DFT results

## monoclinic In2MgF4(110) surface (C2/c), In termination above F, from the bulk band edges
HSE06 results
conduction band minimum below the vacuum level: 2.4 eV

## orthorhombic CaBa2F6(110) surface (Immm), F termination above 2 F, from the bulk band edges
HSE06 results
conduction band minimum below the vacuum level: 0.1 eV

## trigonal Ga2Mn2S5(0001) surface (P-3m1), S termination above Ga, from the bulk band edges
HSE06 results
conduction band minimum below the vacuum level: 3.6 eV

## brownmillerite Fe2Sr2O5(110) surface (Ima2), a half-occupied layer of Fe termination above SrO, from the bulk band edges
r2SCAN+U results
conduction band minimum below the vacuum level: 1.9 eV

## C40 CrSi2 (P6222), (10-10) surface, ending in Cr over 2 Si, from the bulk band edges
r²SCAN results
conduction band minimum below the vacuum level: 3.2 eV

## CsTaB2O6 (Pmn21), (010) surface, ending in O over Cs and Ta, from the bulk band edges
HSE06 results
conduction band minimum below the vacuum level: 1.7 eV

## monoclinic YNaO2(110) surface (C2/c), Na termination above O, from the bulk band edges
HSE06 results
conduction band minimum below the vacuum level: -0.6 eV

## triclinic SrCr2P4O14(001) surface (P-1), a half-occupied layer of SrCr termination above O, from the bulk band edges
r2SCAN+U results
conduction band minimum below the vacuum level: 1.6 eV

## rhombohedral GeSb2Te4(10-110) surface, Te termination above Sb, from the bulk band edges
HSE06 results
conduction band minimum below the vacuum level: 4.0 eV

## monoclinic SrSeO3(001) surface (P21/m), O termination above Se, from the bulk band edges
HSE06 results
conduction band minimum below the vacuum level: 1.2 eV

## monoclinic MnBi2Se4(001) surface (C2/m), Se termination above Bi, from the bulk band edges
HSE06 results
conduction band minimum below the vacuum level: 3.7 eV

## trigonal BiF3(10-11) surface, F termination above a half-occupied layer of F, a half-occupied layer of F and Bi, from the bulk band edges
HSE06 results
conduction band minimum below the vacuum level: 2.4 eV